cubic RuTi (#221), Co diffusion via vacancies, substitutional on the Ru site, paired with V_Ru | RPBE on r2SCAN geometries (remark: not checked against measurements; an upper bound; activation energies built on it missed their lab check) | migration barrier (in all three dimensions) 3.91 eV | top of the highest hop in which the guest moves (above the lowest guest-vacancy pair) 3.02 eV
quartz (silica) (#154), diffusion of interstitial Fe, path: the lowest for long-range travel along one line, charge +1 | r2SCAN meta-GGA (remark: not checked against measurements) | migration barrier 0.12 eV | migration volume (positive if pressure raises the barrier) -3.5 Å³
4H-silicon carbide, diffusion of interstitial Zr, path: the lowest for long-range travel within one plane, charge 0 | r2SCAN meta-GGA (remark: a change of spin could lower the barrier; not checked against measurements) | migration barrier 1.96 eV | migration volume (positive if pressure raises the barrier) 0.4 Å³
tetragonal copper dialuminide (#140), vacancy-mediated Al self-diffusion, diffusion of a constituent element | RPBE on r2SCAN geometries (remark: not checked against measurements; activation energies built on it missed their lab check) | migration barrier (within the (110) plane) 0.53 eV | upper bound on the migration barrier (in all three dimensions) 0.90 eV
hexagonal tantalum nitride (#187), diffusion of interstitial Ru | r2SCAN meta-GGA (remark: not checked against measurements) | migration barrier (within the (001) plane) 2.10 eV | upper bound on the migration barrier (in all three dimensions) 3.48 eV | solution energy at the highest saddle (against bulk Ru) 13.66 eV
surface vacancy on fcc Ir(110), bulk-terminated surface | DFT (PBEsol) (remark: the same calculation in r2SCAN missed its lab check on pure metals' adatoms) | migration barrier (along [-110]) 1.76 eV | activation energy of diffusion, formation plus migration (along [-110]) 2.32 eV | migration barrier (across [-110]) 1.76 eV | activation energy of diffusion, formation plus migration (across [-110]) 2.32 eV
hexagonal vanadium disilicide (#180), vanadium self-interstitial | r2SCAN meta-GGA (remark: this method missed its lab check on diffusion in compounds; a lower path may exist) | migration barrier (in the basal plane) 1.37 eV | activation energy of diffusion, formation plus migration (in the basal plane, stoichiometric crystal at 300 °C) 7.08 eV | migration barrier counted from the lowest metastable state on its path (in the basal plane) 1.08 eV
W2C (P-31m), Co migration by the vacancy mechanism, on W's site, paired with a vacancy of W | optB86b-vdW on r2SCAN geometries (remark: not checked against measurements; a lower path may be missing; activation energies built on it missed their lab check) | migration barrier (along [001]) 2.75 eV | upper bound on the migration barrier (in all three dimensions) 2.75 eV | top of the highest hop in which the guest moves (above the lowest guest-vacancy pair) 1.85 eV
wurtzite gallium nitride (#186), diffusion of interstitial P, path: the lowest for long-range travel within one plane, charge +3 | DFT (PBEsol) (remark: not checked against measurements) | migration barrier 1.07 eV | migration volume (positive if pressure raises the barrier) 2.1 Å³ | slope of the migration barrier with tensile biaxial strain in the (001) plane -249 meV/% | slope of the migration barrier with tensile strain under uniaxial stress along [100] (minimum over orientations) -149 meV/% | slope of the migration barrier with tensile strain under uniaxial stress along [100] (maximum over orientations) -43 meV/%
orthorhombic titanium disilicide (#70), diffusion of interstitial Pt, lattice constants ordered as a < b < c | r2SCAN meta-GGA (remark: not checked against measurements) | migration barrier (in all three dimensions) 1.32 eV | solution energy at the highest saddle (against bulk Pt) 2.66 eV
diffusion of the As interstitial or interstitialcy along the Σ5 (310)[001] symmetric tilt grain boundary in diamond-cubic Si, charge 0 | DD-PBE0 (remark: not checked against measurements) | migration barrier (along [001]) 0.76 eV | migration barrier (along [1-30]) 0.72 eV | migration barrier in the easiest direction minus the bulk's 0.51 eV | migration barrier in the easiest direction minus the bulk's, plus the segregation energy -0.91 eV
θ-alumina, Al-vacancy-assisted migration of Al-site Si, path: the lowest for long-range travel along one line, charge -2 | HSE06 hybrid DFT (remark: not checked against measurements) | migration barrier 3.53 eV